- underdense amorphous InGaZnO4 of density 5.24 g/cm³, In atom (neighbours O at 2.12, 2.14, 2.16, 2.18, 2.26 and 2.42 Å; nearest metal In at 3.16 Å; 4.45 Å from the defect) at an O vacancy (charge +1; the missing O was bonded to 1 In, 1 Ga and 1 Zn; nearest metals In at 1.8 Å, Zn at 2.1 Å, Ga at 2.8 Å, In at 3.0 Å and Ga at 3.3 Å): LAK on r²SCAN geometries (remark: a learned potential made the glass; this form is never the stable one in HSE06) net s spin on the atom (in its PAW sphere) 0.002 electrons, net p spin on the atom (in its PAW sphere) 0.000 electrons, net d spin on the atom (in its PAW sphere) 0.000 electrons